Simulation summary

elementary step cyclo[C(C(CH$_2$)(CH$_3$))CHCHC(CH$_2$)CHCH]* -> cyclo[C(C(CH)(CH$_3$))CHCHC(CH$_2$)CHCH]* + H* on the Ru(0001) surface by r²SCAN+rVV10//rev-vdW-DF2 (remark: the same calculation in rev-vdW-DF2 missed its lab check) → forward activation barrier from the adsorbed reactant 0.52 eV
decomposition of surface-bound SiCH3 to surface-bound CH3 and Si on Mo(110) with 12.5 coadsorbed C atoms per nm², 1.12 nm² cell by rev-vdW-DF2 (remark: this method missed its lab check on clean surfaces' barriers; the surface itself rearranges; the layer rearranges into a lower form than its reference; the layer has a lower arrangement that the search missed; the barrier may be too high, as the path starts above the reactants' lowest state; counts from the reactant's rearranged layer; the top may be too high, as its layer is in a higher form than the reactant's; may include a further rebuilding of the surface; the barrier may be too low, as DFT didn't follow the whole path) → forward activation barrier from the adsorbed reactant 1.63 eV
formation of SiH$_2$Cl* and Cl* from SiH$_2$Cl$_2$* on the Co/Si-terminated CoSi(100) slab with Co preadsorbed at an areal density of 20.5 nm⁻², lateral cell area: 1.17 nm² by rev-vdW-DF2 (remark: this method missed its lab check on clean surfaces' barriers; it may split as it lands; the saddle is mainly another motion than the bond's breaking; further bonds break past the saddle) → forward activation barrier from the adsorbed reactant 0.09 eV
reaction Al(EtCp)* → Al* + (EtCp)* on Al/Ni-terminated NiAl(110) by optB88-vdW//rev-vdW-DF2 (remark: the same calculation in rev-vdW-DF2 missed its lab check) → forward activation barrier from the adsorbed reactant 1.75 eV, E$_{TS}$ − E(gas-phase reactant) -0.77 eV
reaction Ti(N(CH3)2)2(NH2)(Cp)* → Ti(N(CH3)2)2(Cp)* + NH2* on N/Ti-terminated TiN(100) by r²SCAN+rVV10//rev-vdW-DF2 (remark: the same calculation in rev-vdW-DF2 missed its lab check) → forward activation barrier from the adsorbed reactant 0.85 eV
decomposition of surface-bound CH$_3$N(CH$_3$)CH$_2$CN(CH$_2$)CH$_3$ to surface-bound CH$_3$N(CH$_2$)CCH$_2$ and N(CH$_3$)$_2$ on silicon-terminated NiSi$_2$(111) by r²SCAN+rVV10//rev-vdW-DF2 (remark: the same calculation in rev-vdW-DF2 missed its lab check) → forward activation barrier from the adsorbed reactant 0.67 eV
HfHCl* dissociation to HfH* + Cl* on the HfN(100) surface exposing both Hf and N by optB88-vdW//rev-vdW-DF2 (remark: the same calculation in rev-vdW-DF2 missed its lab check; the program warned about an electronic state) → forward activation barrier from the adsorbed reactant 1.06 eV
the reaction cyclo[CCH2CHCHCHCH2CH2CH]* → cyclo[CCHCH2CH2CHCHCHCH]* + H* on Si-terminated IrSi(011) (axes b < a < c) by RPBE//rev-vdW-DF2 → forward activation barrier from the adsorbed reactant 0.53 eV
bond scission of adsorbed RhCl(CO)$_2$ that gives Rh(CO)$_2$* and Cl* on rhodium (111) by RPBE//rev-vdW-DF2 → forward activation barrier from the adsorbed reactant 0.19 eV, E$_{TS}$ − E(gas-phase reactant) -1.73 eV
AlHI$_2$* dissociation to AlHI* + I* on the IrAl(110) surface exposing both Al and Ir by r²SCAN+rVV10//rev-vdW-DF2 (remark: the same calculation in rev-vdW-DF2 missed its lab check; a bond is so stretched that an adsorbate may be little more than its pieces; the barrier may be too low, as DFT didn't follow the whole path) → forward activation barrier from the adsorbed reactant 0.27 eV
reaction RuCl* → Ru* + Cl* on Al-terminated RuAl(100) precovered with 5.6 CH3 per nm², lateral cell area: 1.07 nm² by optB88-vdW//rev-vdW-DF2 (remark: the same calculation in rev-vdW-DF2 missed its lab check on clean surfaces' barriers) → forward activation barrier from the adsorbed reactant 0.06 eV, activation energy of the reverse reaction from the separately adsorbed products 0.28 eV, change in transition-state energy from the clean surface, with both energies relative to the gas 0.12 eV
the reaction Mo(H2O)(NH2)* → Mo(NH2)* + H2O* on Mo/N-terminated β-Mo2N(001) by rev-vdW-DF2 (remark: this method missed its lab check; the saddle is mainly another motion than the bond's breaking) → forward activation barrier from the adsorbed reactant 0.68 eV
the reaction Al(CH3)F* → AlF* + CH3* on Al-terminated γ-TiAl(110) by optB88-vdW//rev-vdW-DF2 (remark: the same calculation in rev-vdW-DF2 missed its lab check; only an estimate, as no saddle converged; the top lies below the separated reactants or products) → forward activation barrier from the adsorbed reactant 0.53 eV
the reaction SiH2OC(CH3)(CHC(CH3)(O))* → acac* + SiH2* on Cu(111), acac: acetylacetonate by RPBE//rev-vdW-DF2 → forward activation barrier from the adsorbed reactant 0.96 eV
decomposition of surface-bound CH$_2$NH to surface-bound CH$_2$ and NH on silicon-terminated NbSi$_2$(10-12) by r²SCAN+rVV10//rev-vdW-DF2 (remark: the same calculation in rev-vdW-DF2 missed its lab check; the surface itself rearranges) → forward activation barrier from the adsorbed reactant 1.01 eV, E$_{TS}$ − E(gas-phase reactant) -1.09 eV
decomposition of surface-bound SiHN(CH$_3$)$_2$ to surface-bound N(CH$_3$)$_2$ and SiH on silicon-terminated CoSi$_2$(111) by optB88-vdW//rev-vdW-DF2 (remark: the same calculation in rev-vdW-DF2 missed its lab check) → forward activation barrier from the adsorbed reactant 0.53 eV
CH$_3$C* → CH$_3$* + C* on Si-terminated tetragonal WSi$_2$(112) by rev-vdW-DF2 (remark: this method missed its lab check) → forward activation barrier from the adsorbed reactant 2.31 eV
reaction Pt(MeCp)(CH3)* → Pt(MeCp)* + CH3* on Pt(111) by r²SCAN+rVV10//rev-vdW-DF2 (remark: the same calculation in rev-vdW-DF2 missed its lab check) → forward activation barrier from the adsorbed reactant 0.59 eV
CH$_3$CHCH$_2$(ads) → CH$_2$CHCH$_2$(ads) + H(ads) on Ir(211) at an O precoverage of 3.7 nm⁻², lateral cell area: 1.09 nm² by r²SCAN+rVV10//rev-vdW-DF2 (remark: the same calculation in rev-vdW-DF2 missed its lab check on clean surfaces' barriers; the barrier may be too high, as the path starts above the reactants' lowest state) → forward activation barrier from the adsorbed reactant 0.47 eV, activation energy of the reverse reaction from the separately adsorbed products 0.90 eV, change in transition-state energy from the clean surface, with both energies relative to the gas 1.12 eV
CH$_3$NC(CH$_2$)NCH$_2$* → CH$_3$NCCH$_2$* + CH$_2$N* over the Si-terminated (011) facet of RhSi (MnP-type structure, b < a < c) by RPBE//rev-vdW-DF2 → forward activation barrier from the adsorbed reactant 0.62 eV
surface decomposition of MoOCl$_3$* to MoOCl$_2$* + Cl* on the Si termination of tetragonal-phase MoSi$_2$(112) by optB88-vdW//rev-vdW-DF2 (remark: the same calculation in rev-vdW-DF2 missed its lab check; it probably has a faster way to split) → forward activation barrier from the adsorbed reactant 0.01 eV, E$_{TS}$ − E(gas-phase reactant) -3.07 eV
CH$_3$C(C)CH* → CH$_3$CC* + CH* on W(110) by optB88-vdW//rev-vdW-DF2 (remark: the same calculation in rev-vdW-DF2 missed its lab check) → forward activation barrier from the adsorbed reactant 0.42 eV
C$_2$H$_4$_ad → CH$_2$CH_ad + H_ad on PtSi (011) (Si-terminated, axes b < a < c) by RPBE//rev-vdW-DF2 → forward activation barrier from the adsorbed reactant 1.81 eV, E$_{TS}$ − E(gas-phase reactant) 0.49 eV
elementary step CH$_3$OH* → CH$_2$OH* + H* over the silicon-terminated (021) facet of C49-phase TiSi$_2$ (axis convention a < c < b) by r²SCAN+rVV10//rev-vdW-DF2 (remark: the same calculation in rev-vdW-DF2 missed its lab check) → forward activation barrier from the adsorbed reactant 1.26 eV, E$_{TS}$ − E(gas-phase reactant) 0.69 eV
the reaction CCN* → CN* + C* on Al/Rh-terminated RhAl(110) by optB88-vdW//rev-vdW-DF2 (remark: the same calculation in rev-vdW-DF2 missed its lab check; the surface itself rearranges; a lower path, on which other bonds change too, may exist) → forward activation barrier from the adsorbed reactant 1.64 eV
splitting of chemisorbed SiH$_3$Br into adsorbed SiH$_3$ and a bromine adatom on Si-terminated TaSi$_2$(10-12) by r²SCAN+rVV10//rev-vdW-DF2 (remark: the same calculation in rev-vdW-DF2 missed its lab check; it probably has a faster way to split) → forward activation barrier from the adsorbed reactant 0.32 eV, E$_{TS}$ − E(gas-phase reactant) -0.03 eV
splitting of chemisorbed CH$_2$NH into adsorbed CHNH and a hydrogen adatom on Al-terminated Al$_3$Ta(110) by optB88-vdW//rev-vdW-DF2 (remark: the same calculation in rev-vdW-DF2 missed its lab check) → forward activation barrier from the adsorbed reactant 1.03 eV, E$_{TS}$ − E(gas-phase reactant) -0.55 eV